Calculated properties

With HSE06 on r2SCAN geometries, we obtain for an O atom (neighbours Ga at 1.86 Å (which has 4 O), Ga at 2.02 Å (5 O), In at 2.24 Å (6 O), In at 2.37 Å (5 O); 3.37 Å from the defect) at an O vacancy (charge 0; the missing O was bonded to 2 Ga and 1 Zn; nearest metals Zn at 1.5 Å, Ga at 1.5 Å, Ga at 2.6 Å, In at 3.3 Å and In at 3.8 Å) in InGaZnO4 (amorphous, low density, 5.24 g/cm³) (remark: such values missed their lab check; a learned potential made the glass; includes a lasting rearrangement of the glass) an oxygen-17 quadrupolar coupling C_Q of -2.67 MHz and an asymmetry ηQ of the quadrupole coupling tensor of 0.61.